Calculated properties

formula; space group; system; method; longest distance from O to its first shell of neighbours [Å]; mean transverse strain [%]
KRbC₂O₂; Cmcm; -3% uniaxial strain along [010]; DFT-HSE06; 1.294; 0.501